Computed values

## beryllium antimonide (Be₁₃Sb) (Fm3̄c)
r2SCAN results
ρ_calc: 2.93 g/cm³
energy above the lowest-energy combination of other phases: 189 meV per atom
cohesive energy: 3.52 eV atom⁻¹
D(EF): 0.15 per eV per atom
measured: density = 3 g/cm³ (NaZn13 type, directly measured density)

## strontium lanthanum platinum phosphide (SrLaPt₆P₂) (P4mm)
r2SCAN results
ρ_calc: 13.24 g/cm³
energy above the lowest-energy combination of other phases: 46 meV per atom
cohesive energy: 5.66 eV atom⁻¹
D(EF): 0.58 per eV per atom

## strontium magnesium nitride (SrMg₂N₂) (P3̄m1)
r2SCAN results
ρ_calc: 3.80 g/cm³
energy above the lowest-energy combination of other phases: -30 meV per atom
cohesive energy: 3.83 eV atom⁻¹

## vanadium monotelluride (P4/nmm)
r2SCAN+rVV10 results
ρ_calc: 5.83 g/cm³
energy above the lowest-energy combination of other phases: 307 meV per atom
cohesive energy: 4.05 eV atom⁻¹